{"compound": "Fe₂Ir₅Ni₂ intermetallic", "space_group": "C2/m", "system": "(100) slab, film 10.5 angstroms in thickness", "method": "PBEsol", "remark": "not the ground state", "surface energy σ [J/m^2]": 3.6}
{"compound": "FeCo₅Zn₂ intermetallic", "space_group": "I4/mmm", "system": "(100) slab, film 7.9 angstroms in thickness", "method": "PBEsol", "surface energy σ [J/m^2]": 2.3}
{"compound": "TaW₂Mo₂ intermetallic", "space_group": "R3̄m", "system": "(101̄1) slab, film 11.2 angstroms in thickness", "method": "PBEsol", "surface energy σ [J/m^2]": 3.9}
{"compound": "CoPtZn2", "space_group": "Fm-3m", "system": "(110) surface, 8.3 Å film", "method": "r²SCAN", "surface energy σ [J/m^2]": 1.1}
{"compound": "Ca₂RhGeSn", "space_group": "C2/m", "system": "(010) slab, film 4.4 angstroms in thickness", "method": "HSEsol", "remark": "doubtful: it includes the strain energy of another functional's geometry", "surface energy σ [J/m^2]": 1.1}
{"compound": "lead tin sulfide Pb₄SnS₅", "space_group": "C2/m", "system": "(010) slab, film 6.2 angstroms in thickness", "method": "PBEsol", "surface energy σ [J/m^2]": 0.6}
{"compound": "hafnium arsenide Hf₂As", "space_group": "P6̄2m", "system": "(101̄0) slab, film 6.2 angstroms in thickness", "method": "LDA", "remark": "doubtful: it includes the strain energy of another functional's geometry", "surface energy σ [J/m^2]": 1.8}
{"compound": "SrGeN₂", "space_group": "P2₁/c", "system": "(001) slab, film 10.5 angstroms in thickness", "method": "LDA", "remark": "doubtful: it includes the strain energy of another functional's geometry", "surface energy σ [J/m^2]": 1.3}
{"compound": "MgCo4Ge6", "space_group": "I-42m", "system": "(001) surface, 8.6 Å film", "method": "LDA", "remark": "doubtful: it includes the strain energy of another functional's geometry", "surface energy σ [J/m^2]": 1.7}
{"compound": "Ti₂NbRh₃ intermetallic", "space_group": "P4/mmm", "system": "(110) slab, film 6.2 angstroms in thickness", "method": "PBEsol", "surface energy σ [J/m^2]": 2.3}
{"compound": "Pt₅PdCu₆ intermetallic", "space_group": "P2/m", "system": "(001) slab, film 6.5 angstroms in thickness", "method": "MACE-MPA-0 (machine-learned potential)", "surface energy σ [J/m^2]": 1.3}
{"compound": "BaMgAg", "space_group": "I4/mmm", "system": "(100) surface, 11.8 Å film", "method": "HSE06", "remark": "doubtful: it includes the strain energy of another functional's geometry", "surface energy σ [J/m^2]": 0.5}
{"compound": "lanthanum selenide La₂Se₃", "space_group": "R3̄c", "system": "(0001) slab, film 6.5 angstroms in thickness", "method": "HSE06", "surface energy σ [J/m^2]": 0.7}
{"compound": "Ca2ZnGa6", "space_group": "C2/m", "system": "(110) surface, 20.1 Å film", "method": "HSE06", "remark": "doubtful: it includes the strain energy of another functional's geometry", "surface energy σ [J/m^2]": 0.8}
{"compound": "TaRh intermetallic", "space_group": "Pmma", "system": "(001) slab, film 4.8 angstroms in thickness", "method": "r²SCAN", "surface energy σ [J/m^2]": 2.2}
{"compound": "Hf₃Co₂Au₃ intermetallic", "space_group": "P6̄2m", "system": "(101̄0) slab, film 12.0 angstroms in thickness", "method": "r²SCAN", "surface energy σ [J/m^2]": 2.4}
{"compound": "Pd₄Cu₅ intermetallic", "space_group": "I4/mmm", "system": "(110) slab, film 17.0 angstroms in thickness", "method": "r²SCAN", "surface energy σ [J/m^2]": 1.7}
{"compound": "titanium vanadium germanide Ti₂VGe₆", "space_group": "C222", "system": "(001) slab, film 13.4 angstroms in thickness", "method": "PET-OMat-S (machine-learned potential)", "surface energy σ [J/m^2]": 1.2}
{"compound": "Mg₅Rh₆Cu intermetallic", "space_group": "Immm", "system": "(001) slab, film 13.0 angstroms in thickness", "method": "HSE12", "remark": "doubtful: it includes the strain energy of another functional's geometry", "surface energy σ [J/m^2]": 1.8}
{"compound": "palladium germanide Pd₂Ge₃", "space_group": "Pnma", "system": "(001) slab, film 9.5 angstroms in thickness", "method": "HSE06", "remark": "doubtful: it includes the strain energy of another functional's geometry", "surface energy σ [J/m^2]": 1.1}
{"compound": "manganese gallium germanide Mn₂GaGe", "space_group": "I4mm", "system": "(110) slab, film 5.7 angstroms in thickness", "method": "PBEsol", "remark": "doubtful", "surface energy σ [J/m^2]": 1.9}
{"compound": "Mg₃La₃Pd₂In intermetallic", "space_group": "P6̄2m", "system": "(101̄0) slab, film 13.0 angstroms in thickness", "method": "r²SCAN+SOC", "remark": "doubtful: it includes the strain energy of another functional's geometry", "surface energy σ [J/m^2]": 1.0}
{"compound": "ScRu₄Sn₆ intermetallic", "space_group": "I4̄2m", "system": "(100) slab, film 10.2 angstroms in thickness", "method": "PBEsol", "surface energy σ [J/m^2]": 1.7}
{"compound": "titanium chromium nitride TiCrN", "space_group": "P4/nmm", "system": "(100) slab, film 4.4 angstroms in thickness", "method": "MS1", "remark": "doubtful: it includes the strain energy of another functional's geometry", "surface energy σ [J/m^2]": 2.9}